Calculated properties

| Crystal | Space group | Functional | Bulk modulus B [GPa] |
|---|---|---|---|
| VSi<sub>4</sub>C<sub>5</sub> | No. 156 | PET-OMat-S (machine-learned potential) | 203 |
| Ni<sub>8</sub>AgAu | No. 10 | DFT-PBEsol | 200 |
| CdHg<sub>2</sub>ZnTe<sub>2</sub>S<sub>2</sub> | No. 8 | DFT-PBEsol | 51 |
| GeBi2SeTe3 | R3m | DFT (LDA) | 44 |